Simulation summary

Within HSE06 ΔSCF on r²SCAN+rVV10 geometries, an N atom (in C6H18MoN3; bonded to 2 C and Mo; one of 3 alike) of reacted Mo(NMe2)4 (split into C6H18MoN3 (on O) and C2H6N (on Si)) on dehydrated amorphous SiO$_{2}$ surface exposing strained silicon atoms and bearing 1.4 free OH groups per square nanometer (coverage 0.69 per nm²) (remark: not checked against measurements; one small patch, and a learned potential made the glass; the surface is metastable, as it has a lower form; other products may be lower) is found to have a core-level N 1s binding-energy shift (relative to N bonded to 2 C and Mo in gaseous Mo(NMe2)4) of 0.09 eV.